Calculated properties

ordered Mg1.5Cd0.5Ge (space group Pn-3m) / r2SCAN / ΔE_mix vs. Fm-3m Mg2Ge and Fm-3m Cd2Ge -3.027 meV atom⁻¹